Calculated properties

Q: What does r²SCAN+SOC give for Mg1 Sn1 Te2 (R3̄m, No. 166) (at 2 GPa)?
A: The volume is 28.3 Å³/atom.

Q: What does PBEsol give for C3 Si2 Ta1 (Imm2, No. 44)?
A: The density of states within about 0.2 eV of the Fermi level is 0.348 states/eV per atom, the shear modulus (Hill average) is 89.28 GPa, the Young's modulus (Hill average) is 234.7 GPa, the Poisson's ratio (Hill average) is 0.314, the longitudinal speed of sound in a polycrystal is 7.074 km/s and the transverse speed of sound in a polycrystal is 3.682 km/s.